1. CsTlBa2V2O8 (P3), (01-11) surface: r2SCAN meta-GGA (remark: perhaps lowered by a distortion) surface formation energy 0.44 J/m2
2. trigonal Tl2O (dithallium oxide) (P-3m1): r2SCAN meta-GGA ρ 9.81 g/cm^3, energy above the convex hull of competing phases -92 meV/atom, cohesive energy of the solid 3.00 eV/atom; vs observed: Tl2O (R-3m): cohesive energy 2.69 eV per atom (heats of formation); Tl2O (rhombohedral, R-3m): density 10.36 g/cm³
3. hexagonal SrMg3Hg2 (P6/mmm): r2SCAN meta-GGA formation energy per atom -0.32 eV/atom
4. NaBi4Mg2O4F9 (I4/mmm): HSE06 hybrid DFT formation energy per atom -2.43 eV/atom
5. Sc3GeSe2 (Immm): r2SCAN meta-GGA shear modulus of elasticity 57 GPa, elastic modulus (E) 140 GPa
6. tetragonal AuAlTe2 (I-42d), temperature: 600, bands: hse06, carriers: holes, doping: 19: AMSET without the carriers' screening of phonons (r2SCAN's bands fitted to HSE06's, with spin-orbit coupling) hole mobility at 600 K (AMSET) 41 cm²/Vs, μh (AMSET, 600 K, second-best axis) 36 cm²/Vs, ratio of POP to total scattering rate for holes in the pristine crystal at T = 600 K 96 %, 1/τ_POP (holes, pure crystal, 600 K) 87.1 per ps, AMSET carrier mobility at a p-type doping level of 10¹⁹ cm⁻³ and T = 600 K 34 cm²/Vs, p-type conductivity at p = 10¹⁹ cm⁻³ and 600 K (AMSET) 54 S/cm
7. Ba3V2Se8 (I-43d), temperature: 300: Boltzmann equation in r2SCAN lattice thermal conductivity (κxx + κyy + κzz)/3 at 300 K (r2SCAN, BTE) 0.36 W/m·K, lattice thermal conductivity along the least conductive direction at 300 K (BTE, r2SCAN) 0.36 W/m·K, highest-to-lowest directional ratio of lattice thermal conductivity κl at 300 K obtained by solving the BTE with r2SCAN force constants 1.00, r2SCAN average phonon linewidth-to-frequency ratio at 300 K 3.9 %, wave-like tunneling fraction of the lattice thermal conductivity at 300 K calculated with r2SCAN 52 %
8. hexagonal LaTa3O6 (P6_3/mcm): HSE06 hybrid DFT calculated electronic band gap 2.17 eV
9. monoclinic Sc4SiTe3 (121) surface (P2/c): r2SCAN meta-GGA electron work function 3.50 eV
10. chalcopyrite CuAlS2 (I-42d): r2SCAN meta-GGA high-frequency dielectric constant ε∞ (r2SCAN) 5.99
11. cubic LaAuSn (F-43m), temperature: 300: r2SCAN meta-GGA lattice contribution to the thermal conductivity at 300 K, maximized over direction (Boltzmann equation, r2SCAN functional) 2.41 W/m·K, κL (avg., isotopically pure, 300 K, r2SCAN-BTE) 2.43 W/m·K, fractional four-phonon contribution to the inverse lifetime of heat-carrying phonons at 300 K from Boltzmann transport theory at the r2SCAN level 14.0 %, cutoff MFP giving half of the total lattice thermal conductivity at 300 K by the BTE with the r2SCAN meta-GGA 61.7 nm, κ_lat along the a axis at 300 K from the phonon Boltzmann equation in r2SCAN 2.41 W/m·K, κ_lat,b (300 K, BTE, r2SCAN) 2.41 W/m·K
12. hexagonal Nb9PS8 (P-6m2), spin-orbit: if heavy: r2SCAN meta-GGA electrical resistivity due to phonon scattering at 300 K in the direction of highest conductivity (r²SCAN plus any spin-orbit coupling correction) 17.20 uOhm cm, ratio of worst-direction to best-direction resistivity in r2SCAN, after any SOC correction 1.47, electrical resistivity due to phonon scattering at 77 K in the Ziman approximation, using r2SCAN with any correction for spin-orbit interaction 2.31 uOhm cm, temperature coefficient of the phonon-limited resistivity at 300 K (r2SCAN, with any spin-orbit correction) 0.395 % per K, Drude relaxation time at 300 K 8.3 fs, ħω_p (r²SCAN) 5.19 eV
13. triclinic La9Sc7O24 (P-1): r2SCAN meta-GGA volume 13.8 Å3/atom
14. cubic Ru2ZrSn (Fm-3m): r2SCAN meta-GGA volume 16.6 Å3/atom
15. orthorhombic ZnAlON (Pmc2_1): HSE06 hybrid DFT a-axis lattice thermal conductivity at 300 K (BTE, HSE06) 29.89 W/m·K, bb component of the lattice thermal conductivity tensor at 300 K (BTE with HSE06 force constants) 23.01 W/m·K, lattice thermal conductivity along the c axis at 300 K (BTE, HSE06) 26.88 W/m·K, cutoff MFP giving half of the total lattice thermal conductivity at 300 K by the BTE with the HSE06 hybrid functional 177.4 nm, direction-averaged LTC in the isotopically pure limit at 300 K (phonon BTE at the HSE06 level) 27.57 W/m·K, relative contribution of four-phonon processes to the scattering of heat-carrying modes at 300 K, from the Boltzmann transport equation with HSE06 7.6 %
16. LaAuAl4Ge2 (R-3m): r2SCAN meta-GGA bulk modulus 88 GPa
17. BaNi2Ge2 (I4/mmm): r2SCAN meta-GGA volume 20.3 Å3/atom
18. tetragonal Zn2SnGeP4 (I-4): HSE06 hybrid DFT calculated Eg^dir 2.06 eV
19. marcasite FeS2 (Pnnm), (010) surface, no spin: r2SCAN meta-GGA surface formation energy 1.39 J/m2
20. Nd2Cr3O12 (Pba2): r2SCAN+U (remark: 4f moments left out) magnetic moment 0.00 Bohr magnetons per atom
21. triclinic Ti5O9 (P1): r2SCAN+U formation energy per atom -3.25 eV/atom; vs observed: Ti5O9 (P-1): formation enthalpy -4319.5 kJ/mol (298 K)
22. rhombohedral Sn4As2Te (R-3m): r2SCAN meta-GGA magnetic moment 0.00 Bohr magnetons per atom
23. rhombohedral In8Pb2Sn (R-3m): r2SCAN meta-GGA ρ 7.98 g/cm^3, cohesive energy of the solid 2.52 eV/atom, electronic DOS g(EF) 0.466 per eV per atom
24. CrB-type YCo (Cmcm), double counting: fixed, bands: r2scan, kelvin: 600: r2SCAN+DMFT at 600 K with a fixed double counting (remark: with mostly assumed scattering) κe(600 K) from paramagnetic DMFT 14.9 W/m·K